Computed values

| Formula | Case | Theory | Remark | Result |
|---|---|---|---|---|
| NO/δ-Ni₂Si(100) (Ni-terminated, axes b < a < c) | - | r2SCAN+rVV10//rev-vdW-DF2 | the same calculation in rev-vdW-DF2 missed its lab check | adsorption energy (negative values indicate binding) -2.19 eV; formation energy referenced to gas-phase NH₃, H₂O and H₂ 2.27 eV |
| gaseous MgH(iPr) | name: hydrido(isopropyl)magnesium | CCSD(T)//ωB97X-D3(BJ) | not checked against measurements | VIE 8.25 eV; adiabatic ionisation energy 7.60 eV; adiabatic EA 0.19 eV; vertical detachment energy of the anion 0.62 eV |
| GeH(OH)₃ → Ge(OH)₃ + H (gas phase) | - | r2SCAN-D4//ωB97X-D3(BJ) | not checked against measurements | 0 K bond dissociation energy 3.33 eV |
| [Sn(C₃H₂O₄)(H₂O)₂](aq) | distorted seesaw, singlet, ligand bound by 2 carboxyl O; ligand, in any protonation state: malonate | ωB97M-V/SMD//B3LYP-D4 with no outer waters | - | WBI_min(Sn–O_carboxyl) 0.43; greatest Wiberg BO of any Sn–O(carboxy) bond 0.47; minimum Sn–water Wiberg bond order 0.15; max. WBI(Sn–OH2) 0.31 |